TaVIr2O8 (space group #71) | SevenNet-0 (machine-learned potential) (remark: without LO-TO splitting) | maximum zone-center phonon frequency (no LO-TO splitting): 726 cm^-1